First-principles data

| Compound | Symmetry | Method | Remark | Result |
|---|---|---|---|---|
| Sr3P2O8(01-15) on top of CaCl2(100) | - | r2SCAN+rVV10 with HSE06 band edges | - | ΔEv (Sr3P2O8 relative to CaCl2) 0.148 eV; ΔEc (Sr3P2O8 relative to CaCl2) 0.637 eV |
| P6/mmm VB2(10-11) on P6/mmm ZrB2(0001) | - | r2SCAN+rVV10 | - | work of separation W_sep 4.90 J m⁻²; minimum atom–atom distance between film and substrate 2.37 angstrom; Φ(VB2) − Φ(ZrB2) 0.0745 eV |
| TaCo4Al3 intermetallic | I4/mmm | DFT-r2SCAN | - | shear elastic modulus 119 GPa; Young modulus 297 GPa |
| Ba2BiSbO6(11-20)/BaZrO3(110) stack | - | r2SCAN+rVV10 | - | work of separation W_sep 2.50 J m⁻²; minimum atom–atom distance between film and substrate 2.04 angstrom; interface dipole potential step ΔV 0.159 eV |
| film of NdZn(111) on LiRhO2(0001) | - | r2SCAN+rVV10 with HSE06 band edges | this method failed a lab check: a barrier's change between two metals on one substrate; 4f levels left out | n-type barrier height 0.564 eV; p-type barrier height 2.82 eV |
| NiSb2(101)/bcc W(100) stack, fit 2 | - | r2SCAN+rVV10 | - | work of separation W_sep 3.20 J m⁻²; minimum atom–atom distance between film and substrate 2.60 angstrom; Φ(NiSb2) − Φ(W) 0.262 eV |
| Pm-3m RuAl(100) on Pa-3 ZnSe2(100) | - | r2SCAN+rVV10 | this method failed a lab check: work of separation | work of separation W_sep 3.44 J m⁻² |
| Ag2O(110) on top of cubic CsPbBr3(110) | - | r2SCAN+rVV10 with HSE06 band edges | - | ΔEv (Ag2O relative to CsPbBr3) -0.663 eV; ΔEc (Ag2O relative to CsPbBr3) -0.655 eV |